[HSE06 on r2SCAN geometries] InN (indium mononitride) (P6_3mc), I2-type BSF on (0001), 3% tensile strain normal to the plane, including the work done against the constant normal stress, periodic repeat of 47 Å (remark: not checked against measurements): theoretical bandgap narrowing = 0.050 eV, valence band maximum relative to that of the perfect crystal = 0.026 eV, conduction-band-edge shift with respect to the defect-free crystal, ΔE_CBM = -0.024 eV, theoretical band gap of the perfect crystal = 0.480 eV
[optB88-vdW//rev-vdW-DF2] the reaction Ru(acac)2(CO)2* → Ru(acac)2(CO)* + CO* on Ru(0001) precovered with 5.0 H per nm², 1.59 nm² cell, acac: acetylacetonate (remark: the same calculation in rev-vdW-DF2 missed its lab check on clean surfaces' barriers; the search may have missed a lower arrangement of the layer): forward barrier Ea,fwd, referenced to the adsorbed reactant = 0.06 eV, transition-state destabilisation relative to the clean surface, both energies referenced to the gas (positive = less stable) = 0.16 eV
[DFT (r2SCAN)] interstitial O in a stack of monoclinic HfO2(010) between W(110) electrodes with 5.6 more O per nm², 1.3 Å from the terminating plane of the electrode at interface 2, density per area 9.4×10¹³ cm⁻² (remark: one site in one model): Bader electron transfer from the defect to the electrode = -1.07, d(O–W), shortest bond of the O atom = 2.07 Å, Bader effective charge of the O atom (negative = electrons gained) = -1.27 e
[ωB97M-V//ωB97X-D3(BJ)] gas-phase dissociation CF3O⁺ (much stretched) → COF2 + F⁺, parent molecule: trifluoromethoxy radical (remark: not checked against measurements; DFT may falsely share the charge between the ion's pieces): 0 K dissociation energy = 5.74 eV
[RPBE on rescaled r2SCAN geometries] TaN (tantalum(III) nitride) (P-62m), V_Ta–H complex, lowest-energy Ta site (remark: not checked against measurements): log10 of the vacancy-to-host-atom ratio at which half of the hydrogen is trapped at 100 °C = -17.1, log10 of the vacancy-to-host-atom ratio at which half of the hydrogen is trapped at 400 °C = -9.8, log10 of the vacancy-to-host-atom ratio at which half of the hydrogen is trapped at 800 °C = -6.5
[r2SCAN+rVV10] Ru/o-HfO2/Ru stack in short circuit ((111)-oriented Pca2_1 film, (0001)-oriented metal), 6 cation planes thick, hcp Ru strained to fit the film, abrupt single-domain model, polarization counted from cubic fluorite, planes counted from the interface that the polarization points away from (remark: not checked against measurements): cation–anion polar displacement along the film normal in cation plane 1 = 0.16 Å, cation–anion polar displacement along the film normal in cation plane 2 = 0.18 Å, cation–anion polar displacement along the film normal in cation plane 3 = 0.18 Å, cation–anion polar displacement along the film normal in cation plane 4 = 0.18 Å, cation–anion polar displacement along the film normal in cation plane 5 = 0.18 Å, cation–anion polar displacement along the film normal in cation plane 6 = 0.23 Å
[scalar-relativistic Hartree-Fock] an isolated pair of neutral Be and P atoms, lowest electronic state found, relative to the separate atoms (remark: not checked against measurements): potential energy of interaction with the atoms 0.7 Å apart = 73.29 eV, potential energy of interaction with the atoms 0.8 Å apart = 49.13 eV, potential energy of interaction with the atoms 0.9 Å apart = 34.31 eV, potential energy of interaction with the atoms 1 Å apart = 24.20 eV, potential energy of interaction with the atoms 1.1 Å apart = 16.78 eV, potential energy of interaction with the atoms 1.2 Å apart = 11.34 eV
[RPBE on r2SCAN+rVV10 geometries] In adatom on free-standing 1L 1H-MoS2 with a MoS6 nanopore (one Mo and all six S bonded to it absent) (remark: the same calculation in r2SCAN+rVV10 missed its lab check; the empty opening is metastable): depth of the deepest binding site below the free-atom energy (positive if bound) = 5.30 eV, ΔE at the most stable site, relative to an adatom on the defect-free sheet = -4.63 eV